Pd2AuSi4 (R-3m), neutral Pd vacancy, 28-atom cell, from the pure elements by GGA-PBEsol -> energy of formation 1.84 eV
Ga6PAs4Sb (Cm), neutral Ga vacancy (site 1 of 6), 36-atom cell, from the pure elements by PET-OMat-S (machine-learned potential) -> energy of formation 2.27 eV
hexagonal Hf4InN2Zn (P-6m2), neutral nitrogen monovacancy, 32-atom supercell, referenced to the pure elements by HSE (remark: doubtful: it includes the strain energy of another functional's geometry) -> energy of formation 4.48 eV
cubic Cu6O8Sn (Fm-3m), neutral tin self-interstitial, 30-atom supercell, referenced to the pure elements by r²SCAN -> energy of formation 1.22 eV
tetragonal La2MgOY (P4/mmm), neutral lanthanum-on-magnesium antisite defect, 40-atom supercell, referenced to the pure elements by r²SCAN -> energy of formation 0.82 eV
monoclinic CsHgNaS2 (C2/m), neutral sodium monovacancy, 30-atom supercell, referenced to the pure elements by HSE (remark: doubtful: it includes the strain energy of another functional's geometry) -> energy of formation 3.58 eV
hexagonal AsAu2PSr2 (P-6m2), neutral lithium interstitial, 24-atom supercell, referenced to the pure elements by LDA (remark: doubtful: it includes the strain energy of another functional's geometry) -> energy of formation 0.93 eV
tetragonal zinc diarsenide (I4122), neutral zinc monovacancy, As-rich limit, 24-atom supercell by SevenNet-0 (machine-learned potential) -> energy of formation 0.09 eV
trigonal Au2BiCu4Sn5 (P3m1), neutral tin monovacancy (site 3 of 5), 36-atom supercell, referenced to the pure elements by PET-MAD-S 1.6 (machine-learned potential) -> energy of formation 1.27 eV
trigonal barium silicide, neutral barium monovacancy, Ba-rich limit, 27-atom supercell by PET-OMAD-S (machine-learned potential) -> energy of formation 2.40 eV
tetragonal In3Pd12W (P4/mmm), neutral palladium monovacancy (site 3 of 5), 32-atom supercell, referenced to the pure elements by LAK (remark: doubtful: it includes the strain energy of another functional's geometry) -> energy of formation 0.80 eV
Ta4Cu3 (P6/mmm), neutral Ta vacancy (14-fold site), 28-atom cell, Cu-rich by PET-OMAD-S (machine-learned potential) -> energy of formation 2.16 eV
Sr3Mg4Y (P4/mmm), neutral Sr interstitial, 32-atom cell, from the pure elements by SCAN+rVV10 (remark: doubtful: it includes the strain energy of another functional's geometry) -> energy of formation 2.23 eV
orthorhombic N8Ti3Zr5 (Cmm2), neutral nitrogen monovacancy (site 2 of 4), 32-atom supercell, referenced to the pure elements by PET-OMAD-S (machine-learned potential) -> energy of formation 2.91 eV
tetragonal Al6IrNiRu4 (P4mm), neutral aluminum monovacancy (site 5 of 6), 48-atom supercell, referenced to the pure elements by HSE (remark: doubtful: it includes the strain energy of another functional's geometry) -> energy of formation 5.66 eV
monoclinic Al2InN3 (Cc), neutral nitrogen monovacancy (site 2 of 3), 36-atom supercell, referenced to the pure elements by GGA-PBEsol -> energy of formation 4.22 eV